With HSE06 (on a learned potential's structures, which DFT didn't relax again where its forces were small, with any size correction from that potential's own relaxations, and in HSE06's lattice), we obtain for NaGeSbO5 in No. 15 a copper interstitial migration energy along the most favorable pathway (HSE06) of 0.479 eV.

Calculations on wurtzite-stannite Cu2CdSiS4(010) surface with r2SCAN meta-GGA yield a surface formation energy of 0.24 J/m2.

Calculations on Tb5NiPb3 in P63/mcm with r2SCAN meta-GGA (remark: 4f moments left out) yield a magnetic moment of 0.00 μB per atom.

With r2SCAN meta-GGA, we obtain for LaPd2 in No. 62 (spin-unpolarized) an E_form of -0.80 eV atom⁻¹.